DFT results

YSi2 (P6/mmm, no. 191); r2SCAN; total magnetic moment per atom 0.0 μB/atom
ThLiON (R-3m, no. 166); r2SCAN; total magnetic moment per atom 0.0 μB/atom